Calculated properties

At the HSE06 level, a Si vacancy near the interface of Si3N4 on Si(001) (3.8 Å into the Si from interface 2, at a site bonded to 4 Si) (remark: one site in one model; one charge is only metastable; includes a wider rearrangement of the stack; this method missed its lab check) shows a vertical (Franck–Condon) transition level from charge state -1 to -2, above EV of Si of 1.38 eV, an E_relax after vertical transition (-1 → -2) of 0.11 eV, a vertical (Franck–Condon) transition level from charge state -2 to -1, above EV of Si of 1.11 eV, an E_relax after vertical transition (-2 → -1) of 0.16 eV and a configuration coordinate displacement ΔQ for the -1/-2 transition of 1.6 amu^½ Å.
According to HSE06, a vacant Si site near the boundary between Si4O5N2 and a Si(001) substrate (5.0 Å into the Si from interface 2, at a site bonded to 4 Si) (remark: one site in one model; one charge is only metastable; this method missed its lab check) has a vertical (Franck–Condon) transition level from charge state +2 to +1, above EV of Si of 0.04 eV, an E_relax after vertical transition (+2 → +1) of 0.17 eV, a vertical (Franck–Condon) transition level from charge state +1 to +2, above EV of Si of -0.28 eV, an E_relax after vertical transition (+1 → +2) of 0.15 eV and a configuration coordinate displacement ΔQ for the +2/+1 transition of 2.0 amu^½ Å.
At the HSE06 level, an O vacancy near the interface of HfO2 on Si(001) (3.8 Å into the amorphous HfO2 from interface 1, the upper (001) face of Si against HfO2, at a site bonded to 4 Hf) (remark: one site in one model; one charge is only metastable; not converged with the cell's size; a lower structure may be missing; this method missed its lab check; includes rebonding) shows a vertical (Franck–Condon) transition level from charge state +1 to +2, above EV of Si of 0.57 eV, an E_relax after vertical transition (+1 → +2) of 1.45 eV and a configuration coordinate displacement ΔQ for the +2/+1 transition of 6.0 amu^½ Å.
According to HSE06, an interstitial H defect in the near-interface region of model 3 of the SiO2/Si(001) stack (8.3 Å into the Si from interface 1, bonded to 2 Si at charge +1, bonded to 1 Si at charge -1) (remark: one site in one model; a metastable level; this method missed its lab check) has a vertical (Franck–Condon) transition level from charge state 0 to +1, above EV of Si of 0.79 eV, an E_relax after vertical transition (0 → +1) of 0.07 eV and a configuration coordinate displacement ΔQ for the +1/0 transition of 1.0 amu^½ Å.
At the HSE06 level, an O vacancy near the interface of ZrO2/SiO2 on Si(001) (2.2 Å into the amorphous SiO2 from interface 1, the upper (001) face of Si against SiO2, at a site bonded to 2 Si) (remark: one site in one model; one charge is only metastable; not converged with the cell's size; this method missed its lab check; includes rebonding) shows a vertical (Franck–Condon) transition level from charge state +1 to 0, above EV of Si of 1.45 eV, an E_relax after vertical transition (+1 → 0) of 2.40 eV and a configuration coordinate displacement ΔQ for the +1/0 transition of 16.9 amu^½ Å.
According to HSE06, a Si dangling bond (backed by three Si, a centre of the Pb family) near the interface of HfO2/SiO2 bilayer on Si(110) (0.8 Å into the Si from interface 1, the upper (110) face of Si against SiO2) (remark: one site in one model; this method failed its lab check) has a vertical (Franck–Condon) transition level from charge state 0 to -1, above EV of Si of 1.29 eV, an E_relax after vertical transition (0 → -1) of 0.39 eV, a vertical (Franck–Condon) transition level from charge state -1 to 0, above EV of Si of 0.44 eV, an E_relax after vertical transition (-1 → 0) of 0.46 eV and a configuration coordinate displacement ΔQ for the 0/-1 transition of 3.2 amu^½ Å.
According to HSE06, an O vacancy near the interface of Hf0.5Zr0.5O2/SiO2 on the (001) surface of Si (2.2 Å into the amorphous SiO2 from interface 1, the upper (001) face of Si against SiO2, at a site bonded to 2 Si) (remark: one site in one model; one charge is only metastable; not converged with the cell's size; this method missed its lab check; includes rebonding) has a vertical (Franck–Condon) transition level from charge state +1 to 0, above EV of Si of 1.45 eV, an E_relax after vertical transition (+1 → 0) of 2.32 eV and a configuration coordinate displacement ΔQ for the +1/0 transition of 19.1 amu^½ Å.
At the HSE06 level, trivalent Si center back-bonded to two Si atoms and one O atom near the interface of Si(001)/SiO2/Al2O3 (0.5 Å into the Si from interface 4, the lower (001) face of Si against SiO2) (remark: one site in one model; one charge is only metastable; this method failed its lab check) shows a vertical (Franck–Condon) transition level from charge state -1 to 0, above EV of Si of 0.72 eV, an E_relax after vertical transition (-1 → 0) of 0.57 eV and a configuration coordinate displacement ΔQ for the 0/-1 transition of 3.5 amu^½ Å.
At the HSE06 level, a Si dangling bond (backed by two N and one O) near the interface of Si2N2O on Si(001) (3.5 Å into the amorphous Si2N2O from interface 1) (remark: one site in one model; one charge is only metastable; this method missed its lab check) shows a vertical (Franck–Condon) transition level from charge state +1 to 0, above EV of Si of 1.17 eV, an E_relax after vertical transition (+1 → 0) of 1.62 eV and a configuration coordinate displacement ΔQ for the +1/0 transition of 2.3 amu^½ Å.